fluorinated α-Al2O3(0001) slab, 5.1 F nm⁻² terminal and 5.1 F nm⁻² bridging, recoil ejection of AlF from the surface, outward kick normal to the surface on all of AlF including shared ligands, 5 Al-O and 2 F-Al bonds to the surface, Al 3.24 Å below the highest atom, A = 1.37 nm², T = 0 K by r2SCAN molecular dynamics (remark: not checked against measurements) -> estimated final outward KE of escaped AlF2 following a recoil of 33.07 eV 0.34 eV, estimated final outward KE of escaped AlF following a recoil of 34.12 eV 1.89 eV, estimated final outward KE of escaped AlF following a recoil of 49.69 eV 25.74 eV